DFT results

Co2PtRuSi4 (Pm, monoclinic) by PBE => average DOS within approximately ±0.2 eV of the Fermi level 0.387 states/eV per atom
θ-TaN (P-6m2, hexagonal) by PW91+SOC => average DOS within approximately ±0.2 eV of the Fermi level 0.025 states/eV per atom